DFT results

[DFT (r2SCAN)] GaMg3Sr (Cmcm, no. 63): mean distance from Mg to its 4 nearest neighbours = 2.925 Å
[hybrid DFT (HSE06)] Cd5MgTe6 (Pm, no. 6): mean distance from Mg to its 4 nearest neighbours = 2.805 Å, mean distance from Cd to its 4 nearest neighbours = 2.841 Å
[DFT (r2SCAN)] CdHg2MgS4 (Pm, no. 6): mean distance from Mg to its 4 nearest neighbours = 2.462 Å, mean distance from Cd to its 4 nearest neighbours = 2.536 Å
[DFT (r2SCAN)] As8CdMg3 (C222, no. 21): mean distance from Mg to its 4 nearest neighbours = 2.671 Å